Compound & System & Functional & Remark & -1/-2 trap level above the valence band edge of amorphous Al2O3 [eV] & Trap depth below the conduction band of amorphous Al2O3, -1/-2 transition [eV] & -1/-2 trap level above the valence band edge of amorphous SiO2 [eV] & Trap depth below the conduction band of amorphous SiO2, -1/-2 transition [eV] \\
\hline
interstitial oxygen near the interface between amorphous Al2O3 and the underlying amorphous SiO2 & 2.6 Å deep in a-Al2O3 from interface 1, coordination 1 Al + 1 Si (q = +1), 1 Al + 1 Si (q = -2) & HSE06 & one site in one model; includes a wider rearrangement of the stack; the defect moves or rebonds away from this site; not converged with the cell's size; an unsure charge correction; its depth differs with its charge; this method missed its lab check & 1.19 & 4.24 & 1.72 & 5.76 \\